Pb2ZnSe2Te (space group P-3m1, No. 164), on the lattice of Pb2CdSe2Te by r²SCAN => calculated E_g (direct) 0.748 eV
BaV2PdO8 (space group P-3, No. 147), +2% biaxial strain in the (11-20) plane by HSE06 => calculated E_g (direct) 3.424 eV
KSnS3 (space group P-1, No. 2), -1.5% biaxial strain in the (001) plane by HSE06 => calculated E_g (direct) 2.669 eV
ScAgSe2 (space group P-42_1m, No. 113) by DD-r2SCANH => calculated E_g (direct) 1.269 eV
Ba2ZnO2Br2 (space group C2/m, No. 12), on the lattice of Sr2ZnO2Br2 by HSE06 => calculated E_g (direct) 5.692 eV
OsP4 (space group C2221), on the lattice of FeP4 by DD-RSH-CAM => calculated E_g (direct) 1.781 eV [experimental value: unstrained OsP4 (h, triclinic, P-1): band gap 0.6 eV (powder, 450 to 500 K, thermal gap, twice the resistivity activation energy, resistivity vs temperature)]
BaSn2O3 (space group C2/c, No. 15) by DD-PBE0 => calculated E_g (direct) 2.597 eV
SiSSe (space group C2/m), at 4 GPa by RS-DDH => calculated E_g (direct) 3.777 eV
Li3NbO4 (space group I4/mmm, No. 139), at 6 GPa by PBEsol => calculated E_g (direct) 1.176 eV
BeHg2Zn2S5 (space group R3m) by HSE06 => calculated E_g (direct) 1.737 eV
InAlWO6 (space group P-31c), +1% biaxial strain in the (0001) plane by r²SCAN => calculated E_g (direct) 3.224 eV
Rb5AuI4 (space group I4/mmm), +1.5% biaxial strain in the (001) plane by mBJ => calculated E_g (direct) 3.531 eV
HgIn4Sb4S (space group R3m, No. 160) by HSE06 => calculated E_g (direct) 0.159 eV
InAlS3 (space group Cc, No. 9) by PBEsol => calculated E_g (direct) 1.776 eV
Rb2ScCl5 (space group P4/mmm, No. 123) by HSE06 => calculated E_g (direct) 4.953 eV
Sr2Hf3O8 (space group C2/m, No. 12), at 1.5 GPa by evGW@r2SCAN => calculated E_g (direct) 7.311 eV